Simulation summary

Task: estimate the rev-vdW-DF2 result for gaseous Al2(NHtBu)2(NMe2)4 (from the crystal with space group P21/c, 2 formula units per primitive cell).
Answer: lowest harmonic vibrational frequency 19 cm-1

Q: What does rev-vdW-DF2 give for gaseous Pb(C9H10NS2)2 (C9H10NS2 has SMILES CN(Cc1ccccc1)C(=S)[S-]) (from the crystal with space group P2/c, 2 formula units per primitive cell)?
A: The lowest harmonic vibrational frequency is 20 cm-1.